First-principles data

crystal; system; method; remark; result
N-incorporated GeO2 on Ge(001); "N atom (bonded to 3 Ge at 1.82 to 1.92 Å; 3.7 Å from the defect's centre; 0.9 Å into the amorphous GeO2 from the interface) at a Ge dangling bond (backed by three Ge) (charge -1; 0.5 Å into the Ge from the interface) in a stack"; r2SCAN ΔSCF on HSE06 geometries; "atoms' shifts narrowly missed their lab check; one small model of the interface"; N 1s BE (vs. Ge VBM, calibrated to one measured peak) 397.35 eV
Ru(0001) with 0.25 ML of O in hcp hollows, (2×2); "band of the antisymmetric deformation of CH3 bonded to N (mixed with the umbrella of CH3 bonded to N; the highest in wavenumber of 3 such; one mode per cell) at the reacting site after the step SiMe3(NMe2) → SiMe3* + NMe2*, 1.0 nm² cell"; rev-vdW-DF2; "not checked against measurements; the product may have lower forms"; infrared intensity per cell for polarization perpendicular to the surface 0.0 km/mol
B on Si's site with added H near the interface of pseudomorphic Si0.75Ge0.25 on Si(001); 7.6 Å into the Si0.75Ge0.25 from interface 1; r2SCAN; "one site in one model; shallow levels aren't counted"; stable charge state across the Si0.75Ge0.25 band gap 0.00 e
Ti(CH3CH(CH3)O)4 adsorbed on Si-terminated C54-TiSi2(111) precovered with 7.7 CH3 per nm²; 1.82 nm² cell; optB88-vdW//rev-vdW-DF2; "the same calculation in rev-vdW-DF2 missed its lab check on clean surfaces; the surface itself rearranges; an adsorbed state may be short-lived"; binding energy to the surface (negative if bound) -1.15 eV
bond scission in SiF2I* yielding SiFI* + F* on Si-terminated HfSi(210) (axes chosen so that b < c < a); -; rev-vdW-DF2; not checked against measurements; ΔE of reaction with adsorbates at infinite separation 0.04 eV
solid Sr(C14H23)2(thf) (C14H23 has SMILES CC(C)c1cc(C(C)C)c(C(C)C)[cH-]1); molecular crystal, space group C2/c, 2 formula units per primitive cell; rev-vdW-DF2; "this method missed its lab check on differences between like compounds; this functional's sublimation energies depend on the pseudopotentials"; ΔH_subl at T = 298 K 178.5 kJ mol⁻¹
hafnon (HfSiO4); Ti–vacancy defect pair (Ti_Hf–V_Si), charge -1, spin 1/2, about C2v symmetry, nucleus: Hf with 8 O at 2.10 to 2.26 Å, 4.78 Å from the atom with the most spin, mean of 2 alike; HSE06; the isotropic part lacks core polarization; "¹⁷⁷Hf isotropic hyperfine parameter a_iso -0.71 MHz; ¹⁷⁷Hf anisotropic hyperfine parameter b (A∥ = a + 2b) -0.03 MHz"
Si; Zn–Ni defect pair (Zn_Si–Ni_i), in its lowest form at each charge; HSE06; -; "E_f(strained) − E_f(unstrained) for q = -1 at EF = E_VBM, hydrostatic ΔV/V0 = -1.5% 79 meV; E_f(strained) − E_f(unstrained) for q = -1 at EF = E_VBM, hydrostatic ΔV/V0 = +1.5% -79 meV; E_f(ε) − E_f(0) for charge state q = -1 with EF at the VBM, biaxial strain ε = -2% in the (001) plane, most favorable orientation -25 meV; E_f(ε) − E_f(0) for charge state q = -1 with EF at the VBM, biaxial strain ε = +2% in the (001) plane, most favorable orientation -336 meV; change in defect formation energy at -1% strain under uniaxial stress along [110] for charge state -1, most favorable orientation, Fermi level at the VBM -90 meV; change in defect formation energy at +1% strain under uniaxial stress along [110] for charge state -1, most favorable orientation, Fermi level at the VBM -94 meV"